* Cd3BeTe3S (Cm, No. 8): DFT-r2SCAN (remark: doubtful: a label or description may not fit the structure that was computed) average distance from the Be site to the atoms in its nearest-neighbour shell 2.095 Å